Simulation summary

compound & symmetry & system & method & remark & core-level Ge 2p binding-energy shift (relative to the perfect crystal) [eV] \\
\hline
diamond-cubic Ge & Fd-3m & In on Ge's site, at the measured lattice, charge -1, atom: Ge with 3 Ge at 2.43 Å and 1 In at 2.55 Å, 2.6 Å from the defect & PBEsol ΔSCF on r²SCAN geometries & such values missed their lab check; one k-point can split like atoms by about 0.3 eV & -0.55 \\